| Crystal | System | Functional | Remark | Initial-state O 1s binding-energy shift (relative to its element's mean in the defect-free film) [eV] | Initial-state O 1s binding-energy shift (relative to the same atom without the defect) [eV] |
|---|---|---|---|---|---|
| a-InGaZnO$_{4}$ at a low density of 5.24 g/cm³ | O atom (bonded to 1 In, 1 Ga and 1 Zn; to 1 In, 1 Ga and 2 Zn without the defect; 2.91 Å from the defect) at an O vacancy holding one H (charge +1; as H on metal; the missing O was bonded to 2 Ga and 2 Zn; nearest metals Ga at 1.8 Å, Ga at 1.9 Å, Zn at 2.6 Å, Zn at 3.3 Å and Zn at 3.6 Å) | DFT (r2SCAN) | not checked against measurements; a learned potential made the glass; without the cell's charged background, about 0.2 eV higher per unit of positive charge; with the core hole its sign may differ | -0.42 | -0.33 |
| non-crystalline In–Ga–Zn oxide with [In]:[Ga]:[Zn] = 3:1:2 | O atom (bonded to 2 Ga and 2 Zn; 3.18 Å from the defect) at an O vacancy (charge +2; the missing O was bonded to 2 In and 1 Ga; nearest metals Ga at 2.4 Å, In at 2.6 Å, Ga at 3.2 Å, In at 3.3 Å and Zn at 3.4 Å) | DFT (r2SCAN) | not checked against measurements; a learned potential made the glass; without the cell's charged background, about 0.2 eV higher per unit of positive charge; with the core hole its sign may differ | 0.26 | -0.16 |
| a-InZnO (In:Zn = 1:5) | O atom (bonded to 1 In and 3 Zn; to 4 Zn without the defect; 3.00 Å from the defect) at interstitial H (charge -1; as a hydroxyl; nearest metals Zn at 2.4 Å, Zn at 2.5 Å, Zn at 2.5 Å, Zn at 2.6 Å and Zn at 2.7 Å) | DFT (r2SCAN) | not checked against measurements; a learned potential made the glass; metals trap two of the electrons, and in HSE06 such forms are almost never as stable as charge +1; includes a lasting rearrangement of the glass; without the cell's charged background, about 0.2 eV higher per unit of positive charge; with the core hole its sign may differ | 0.24 | 0.06 |
| amorphous form of Ga$_{2}$O$_{3}$ | O atom (bonded to 3 Ga; 3.63 Å from the defect) at an O vacancy holding two H (charge +2; as one H on metal and a hydroxyl; the missing O was bonded to 4 Ga; nearest metals Ga at 1.8 Å, Ga at 2.1 Å, Ga at 2.2 Å, Ga at 2.4 Å and Ga at 3.3 Å) | DFT (r2SCAN) | not checked against measurements; a learned potential made the glass; without the cell's charged background, about 0.2 eV higher per unit of positive charge; with the core hole its sign may differ | -0.29 | 0.42 |
| a-InZnO (In:Zn = 1:3) | O atom (bonded to 2 In and 2 Zn; 3.96 Å from the defect) at an O vacancy (charge 0; the missing O was bonded to 2 In and 2 Zn; nearest metals In at 1.7 Å, Zn at 2.3 Å, In at 2.5 Å, Zn at 2.6 Å and Zn at 3.1 Å) | DFT (r2SCAN) | not checked against measurements; a learned potential made the glass; it may ionize in a larger cell; includes a lasting rearrangement of the glass; with the core hole its sign may differ | -0.09 | -0.17 |
| amorphous In-Ga-Zn oxide (In:Ga:Zn = 5:1:6) | O atom (bonded to 2 In, 1 Ga and 1 Zn; 3.50 Å from the defect) at an O vacancy (charge +2; the missing O was bonded to 2 In and 2 Zn; nearest metals Zn at 2.3 Å, In at 2.4 Å, Zn at 2.5 Å, In at 2.6 Å and Zn at 3.0 Å) | DFT (r2SCAN) | not checked against measurements; a learned potential made the glass; without the cell's charged background, about 0.2 eV higher per unit of positive charge; with the core hole its sign may differ | 0.60 | -0.04 |
| a-GaZnO (Ga:Zn = 1:1) | O atom (bonded to 2 Ga and 2 Zn; to 2 Ga and 1 Zn without the defect; 2.59 Å from the defect) at an O vacancy holding one H (charge +1; as H on metal; the missing O was bonded to 2 Ga and 1 Zn; nearest metals Zn at 1.9 Å, Ga at 2.1 Å, Ga at 2.2 Å, Ga at 3.2 Å and Zn at 3.2 Å) | DFT (r2SCAN) | not checked against measurements; a learned potential made the glass; without the cell's charged background, about 0.2 eV higher per unit of positive charge; with the core hole its sign may differ | 0.63 | 0.08 |
| non-crystalline In–Ga–Zn oxide with [In]:[Ga]:[Zn] = 1:3:2 | O atom (bonded to 1 In and 2 Ga; 2.38 Å from the defect) at an O vacancy holding two H (charge 0; as two H on metals; the missing O was bonded to 2 In and 1 Ga; nearest metals In at 1.8 Å, Ga at 1.8 Å, In at 2.3 Å, Ga at 3.1 Å and Ga at 3.2 Å) | DFT (r2SCAN) | not checked against measurements; a learned potential made the glass; with the core hole its sign may differ | 0.37 | 0.31 |
| non-crystalline In–Ga–Zn oxide with [In]:[Ga]:[Zn] = 2:1:1 | O atom (bonded to 2 In and 1 Ga; 2.81 Å from the defect) at an O vacancy (charge +2; the missing O was bonded to 3 In and 1 Zn; nearest metals In at 2.2 Å, In at 2.2 Å, In at 2.4 Å, Zn at 2.9 Å and In at 3.6 Å) | DFT (r2SCAN) | not checked against measurements; a learned potential made the glass; includes a lasting rearrangement of the glass; without the cell's charged background, about 0.2 eV higher per unit of positive charge; with the core hole its sign may differ | -0.03 | 0.15 |
| non-crystalline In–Ga–Zn oxide with [In]:[Ga]:[Zn] = 2:1:2 | O atom (bonded to 1 In and 3 Zn; 3.34 Å from the defect) at an O vacancy holding one H (charge +1; as H on metal; the missing O was bonded to 2 In and 2 Zn; nearest metals Zn at 1.8 Å, Zn at 1.9 Å, In at 2.2 Å, In at 2.6 Å and Ga at 3.4 Å) | DFT (r2SCAN) | not checked against measurements; a learned potential made the glass; without the cell's charged background, about 0.2 eV higher per unit of positive charge; with the core hole its sign may differ | 0.46 | 0.02 |
| non-crystalline In–Ga–Zn oxide with [In]:[Ga]:[Zn] = 1:4:1 | O atom (bonded to 2 In, 1 Ga and 1 Zn; 3.63 Å from the defect) at an O vacancy (charge +2; the missing O was bonded to 2 In and 1 Ga; nearest metals Ga at 2.2 Å, In at 2.5 Å, In at 2.6 Å, Ga at 3.1 Å and In at 3.4 Å) | DFT (r2SCAN) | not checked against measurements; a learned potential made the glass; without the cell's charged background, about 0.2 eV higher per unit of positive charge; with the core hole its sign may differ | 0.32 | 0.09 |
| a-InZnO (In:Zn = 5:1) | O atom (bonded to 3 In and 1 Zn; 3.06 Å from the defect) at an O vacancy (charge +2; the missing O was bonded to 4 In; nearest metals In at 2.1 Å, In at 2.2 Å, In at 2.3 Å, In at 2.3 Å and In at 3.4 Å) | DFT (r2SCAN) | not checked against measurements; a learned potential made the glass; includes a lasting rearrangement of the glass; without the cell's charged background, about 0.2 eV higher per unit of positive charge; with the core hole its sign may differ | 0.09 | -0.21 |